ZnMe2 adsorbed on bare Ir(111), coverage 0.98 per nm², reacted: split into ZnCH3 (on Ir) and CH3 (on Ir), 1 Zn-C bond opened by r²SCAN+rVV10 → non-local van der Waals contribution to the adsorption energy -0.45 eV
one Ru atom on free-standing monolayer h-BN with a single B vacancy, at 2% biaxial tension, where it lands, in a periodic sheet of 71 atoms by HSE06+rVV10 on r²SCAN+rVV10 geometries → energy of the highest occupied state referenced to the atom-side vacuum level -5.29 eV, ε_LUMO relative to E_vac on the atom's side -3.09 eV
gas-phase dissociative ionization e⁻ + CoCp(C2H4) → CoCp⁺ + C2H4 + 2 e⁻ by r²SCAN-D4//ωB97X-D3(BJ) (remark: not checked against measurements) → thermochemical threshold Eth(0 K) 8.94 eV
low-density non-crystalline InGaZnO₄ (mass density 4.75 g/cm³), O atom (bonded to 1 In, 1 Ga and 1 Zn at 1.83 to 2.12 Å), quenched, defect-free, sample ID 1 by r2SCAN meta-GGA (remark: such values missed their lab check; a learned potential made the glass; the sign means little, as η is near 1) → C_Q (e²qQ/h) of ¹⁷O -5.19 MHz, EFG tensor asymmetry 0.96
BCl₂* → BCl* + Cl* on Co(0001) by harmonic transition-state theory on rev-vdW-DF2 (remark: this method missed its lab check on barriers; the saddle has no imaginary mode on a rigid slab; the saddle is mainly another motion than the bond's breaking) → log₁₀ of the forward rate constant kf (s⁻¹) at 200 °C 12.1, log₁₀ of the forward rate constant kf (s⁻¹) at 300 °C 12.2, log₁₀ of the forward rate constant kf (s⁻¹) at 400 °C 12.2, lg(k_rev/s⁻¹) at 300 °C, site-normalised, unit coverages 4.0
pair of neutral Cl and Y atoms in vacuum, lowest-energy state found, with respect to the isolated atoms by scalar-relativistic CCSD(T) (remark: not checked against measurements; less sure, as one determinant describes the pair poorly) → V(r = 1.1 Å) 84.52 eV
clean ruthenium (0001) surface, reaction CoCp(CO)2 → C7H4CoO2* + H* (by C-H scission; CoCp(CO)2 = dicarbonyl(cyclopentadienyl)cobalt), in-plane cell area 1.01 nm² by r²SCAN+rVV10 → q_Bader of the reacting Ru atom at the transition state 0.07 e, q_Bader of the reacting C atom at the transition state -0.23 e, q_Bader of the reacting H atom at the transition state 0.00 e
surface reaction IrCl(CO)* → Ir(CO)* + Cl* on the Si-terminated IrSi(011) surface (axes b < a < c) by rev-vdW-DF2 (remark: this method missed its lab check) → barrier height from the adsorbed reactant to the transition state 0.42 eV
zinc-blende AlAs (F-43m), vacancy of As, charge +3, atom: Al with 3 As at 2.39 Å, 3.1 Å from the defect by PBEsol ΔSCF on r²SCAN geometries (remark: such values missed their lab check, which had only other elements; less sure, as charge may have moved towards the hole) → Al 2p binding energy shift with respect to the pristine bulk 1.35 eV
β-Si3N4 (P63/m), Mn on Si's site, charge +1, spin 1, about Cs symmetry, nucleus: N with 1 Mn at 1.74 Å and 2 Si at 1.78 Å, 1.74 Å from the atom with the most spin by HSE06 hybrid DFT → smallest-magnitude principal value of the ¹⁴N hyperfine tensor -2.97 MHz, ¹⁴N principal hyperfine coupling constant (middle by magnitude) -7.37 MHz, principal ¹⁴N hyperfine coupling constant of largest magnitude -9.55 MHz, core-polarization correction to the ¹⁴N Fermi-contact hyperfine coupling 3.58 MHz
the gas-phase reaction Ba(OiPr)2 → Ba(OH)(OiPr) + propene by CCSD(T)//PBE0-D3(BJ) (remark: not checked against measurements) → one-step activation enthalpy at 298 K 253.9 kJ/mol
a free-standing (010) film of 6 cation layers cut from antipolar orthorhombic (Pbca) ZrO2, indexed on a 10.1 × 5.3 × 5.1 Å cell, with 2 H2O taken up on each face per 51 Å² cell by PBEsol on r²SCAN+rVV10 geometries (remark: the same calculation in r2SCAN+rVV10 missed its lab check) → surface energy (mean of both faces, relative to the crystal and free H2O at 0 K) 0.36 J m-2, mean H₂O uptake energy per molecule, relative to the adsorbate-free film (negative if downhill) -1.935 eV
amorphous GeS2, reaction Ge-S + H2O → Ge-OH + H-S of one molecule with one Ge-S bond, at one 2.26 Å bond picked as typical, with the attacked Ge bonded to 4 S, and the leaving S to 2 Ge at an angle of 82° to the bond, with the molecule beside it, before it reacts by r²SCAN+rVV10 (remark: a learned potential made the glass) → Bader charge on Ge at the site of attack 1.40 e, Bader charge q(S) of the leaving atom -0.70 e, Bader effective charge of the O atom originating from the molecule -1.28 e, q_Bader(transferred H) 0.62 e
wurtzite GaN (No. 186), point defect Tiᵢ, charge +1, spin 3/2, about C3v symmetry, nucleus: Ga with 4 N at 1.95 to 1.96 Å, 3.8 Å from the atom with the most spin, mean of 3 alike by HSE06 hybrid DFT (remark: the ground state is unsure) → e²qQ/h for ⁶⁹Ga -2.24 MHz, asymmetry parameter of the electric-field-gradient (EFG) tensor 0.77, Voronoi spin population of the atom 0.009 electrons, net s-electron spin within the atom's projector augmented-wave sphere 0.003 electrons, net p-electron spin within the atom's projector augmented-wave sphere 0.003 electrons, Nd↑ − Nd↓ in the atom's PAW sphere 0.001 electrons
gas-phase dissociative ionization e⁻ + Mo(iPrCp)2H → Mo(iPrCp)2⁺ + H + 2 e⁻ by PBE0-D3(BJ)//ωB97X-D3(BJ) (remark: not checked against measurements) → thermochemical threshold Eth(0 K) 8.12 eV
gas-phase dissociation In(NHMe)⁻ → In⁻ + NHMe by ωB97M-V//ωB97X-D3(BJ) (remark: not checked against measurements; an atom's spin-orbit lowering may be too small; more diffuse functions might bind the anion more) → fragmentation energy at 0 K 2.49 eV
hydroxylated rutile SnO2(110), with 4.7 terminal OH and 4.7 bridging OH per nm², inhibitor layer of (dimethylamino)trimethylsilane (bound by SiMe3(NMe2) + H* → SiC3H9* + C2H7N), in-plane cell area 1.29 nm² by optB88-vdW//r²SCAN+rVV10 (remark: r2SCAN+rVV10 missed its lab check on layers' densities and losses; this layer may not form) → saturation coverage, until sites run out or further molecules gain over 0.5 eV less than the first 2.3 molecules per nm²
the gas-phase ion-pair formation e⁻ + BF3(py) → BF2(py)⁺ + F⁻ + e⁻, py: pyridine by B2GP-PLYP-D3(BJ)//ωB97X-D3(BJ) (remark: not checked against measurements) → thermochemical threshold Eth(0 K) 8.32 eV
reaction 1/2 [Al(CH3)2Cl]2(g) + 1/3 [CuCl]3(g) → Cu(s) + Al(CH3)Cl2(g) + CH3(g) by ωB97M(2) with measured sublimation enthalpies (remark: the same calculation in ωB97M-V missed its lab check) → ΔHr at 298 K 1.49 eV
N at the coincidence interface of Ir(111) with N-terminated wurtzite AlN(000-1), Γ = 1/0.77 atoms/nm², 4:3 interface supercell, twisted by 30°, AlN lattice strained 1% and 1% by RPBE (remark: not checked against measurements; an idealized interface, with no sites tried inside the AlN) → segregation energy at the most stable site, relative to an interstitial site in bulk Ir (negative = favorable segregation) -1.62 eV
pair of neutral Cu and Rh atoms in vacuum, Φ = V/VC, with VC the bare-nucleus Coulomb repulsion, lowest electronic state found by scalar-relativistic r²SCAN (remark: not checked against measurements) → screening function at r = 2.2 Å -0.000259
amorphous HfO₂ with 6.7×10¹⁴ OH/cm², reaction Ru(tmm)(CO)3 → Ru(tmm)(CO)2* + CO (Ru(tmm)(CO)3 = tricarbonyl(trimethylenemethane)ruthenium) at a full inhibitor layer of (dimethylamino)trimethylsilane (bound by SiMe3(NMe2) + H* → SiC3H9* + C2H7N; 2.5 per nm²), in-plane cell area 1.19 nm² by rev-vdW-DF2//r²SCAN+rVV10 (remark: not checked against measurements; one patch of a glass that a learned potential made; the separated products may be too high) → ΔEr for non-interacting reactants going to non-interacting products 1.98 eV
the reaction COH* → OH* + C* on Ni-terminated δ-Ni2Si(100) (axes b < a < c) by rev-vdW-DF2 → breaking C-O bond distance at the TS 2.15 Å, modulus of the imaginary harmonic frequency of the transition structure on a rigid slab 180 cm-1, Bader charge on the adsorbate in the transition state (net) -1.32 e, ZPE difference between transition state and initial state -0.05 eV
gaseous SbH2(OMe) by PBE0-D3(BJ) → Sb-H bond length (central atom to ligand) 1.724 Å, Sb-O bond length (central atom to ligand) 1.961 Å, partial charge on the central Sb from IAO population analysis 0.72 e, q_Bader(Sb), central atom 1.32 e
amorphous Ta2O5 with 4.7 OH per nm², reaction O-H* + MoOCl4 → O-MoOCl3* + HCl, 1.27 nm² cell, gas at 10 Pa by transition-state theory on ωB97M-V//r²SCAN+rVV10 (remark: r2SCAN+rVV10 missed its lab check on sticking probabilities; a lower path may exist; a proton moves first, over the path's highest saddle; includes a surface proton's move; one patch of a glass that a learned potential made; other bonds change too; the slab has a lower form) → log₁₀ of the net reaction rate per surface site (s⁻¹) at 150 °C, side reactions ignored 4.2, log₁₀ of the net reaction rate per surface site (s⁻¹) at 250 °C, side reactions ignored 4.2, log₁₀ of the net reaction rate per surface site (s⁻¹) at 350 °C, side reactions ignored 4.1, log₁₀ of the net reaction rate per surface site (s⁻¹) at 450 °C, side reactions ignored 4.1
Si-I, interstitial Na (Naᵢ) diffusion, path: the lowest for long-range travel, charge +1 by DFT (PBEsol) → migration barrier Em 1.11 eV
unsaturated bond on a Ga atom bonded to three N atoms, close to the interface of SiO₂ on the polar faces of Al₀.₂₅Ga₀.₇₅N, 0.6 Å into the Al0.25Ga0.75N from interface 1, the metal face, (0001), of Al0.25Ga0.75N against SiO2, total charge +1, reaction: Ga-H + H on an anion → bare Ga + H2 by HSE06 + transition-state theory with a kT/h prefactor (remark: one path at one site in one model; the reactants have a lower arrangement; not checked against measurements) → log₁₀ of the forward reaction rate (s⁻¹) including zero-point energy at 125 °C 9.5, log₁₀ of the forward reaction rate (s⁻¹) including zero-point energy at 400 °C 11.1
body-centered cubic Mo, at the r2SCAN equilibrium geometry by r2SCAN meta-GGA → Sharvin conductance per unit area through the (001) plane 1.24 ×10¹⁵ S/m², Sharvin conductance per unit area through the (110) plane 1.16 ×10¹⁵ S/m², Sharvin conductance per unit area through the (111) plane 1.21 ×10¹⁵ S/m²
gaseous nPrNH2, name: propylamine by CCSD(T)//ωB97X-D3(BJ) → vertical ionisation energy (VIE) 9.42 eV, first adiabatic ionization energy 8.73 eV
TaLiO₃ (No. 161), LiNbO₃-type phase, stretched in the [10-10] direction under uniaxial stress conditions by r2SCAN meta-GGA (remark: not checked against measurements) → engineering strain corresponding to the ideal tensile strength 8.8 %
Al(CH3)2 adsorbed on Al-terminated θ-CuAl2(001) precovered with 21.9 Cu per nm², 1.46 nm² cell by r²SCAN+rVV10//rev-vdW-DF2 (remark: the same calculation in rev-vdW-DF2 missed its lab check on clean surfaces; the surface itself rearranges; the layer rearranges into a lower form than its reference; an adsorbed state may be short-lived; the layer has a lower arrangement that the search missed; the layer is metastable) → formation energy with Al(s), CH₄(g) and H₂(g) as reference states -0.34 eV, change in E_ads with respect to the pristine surface (positive = less strongly bound) -1.09 eV
gas-phase dissociative ionization e⁻ + Ir(OMe)2 → Ir(OMe) + OCH3⁺ (rearranged) + 2 e⁻ by ωB97M-V//ωB97X-D3(BJ) (remark: not checked against measurements; a ground state's spin is unsure) → thermochemical threshold Eth(0 K) 10.63 eV